First-principles data

[SevenNet-0 (machine-learned potential)] Li3TaNb2Co3Al3 (Imm2), Imm2 order with 33% unlike pairs: relative energy vs. the Imm2 ordering with 100% heteroatomic pairs = 31.89 meV/atom
[N12] BaSrAu2Sn (Imm2), Imm2 order with 47% unlike pairs (remark: doubtful: it includes the strain energy of another functional's geometry): relative energy vs. the Imm2 ordering with 100% heteroatomic pairs = -3.568 meV/atom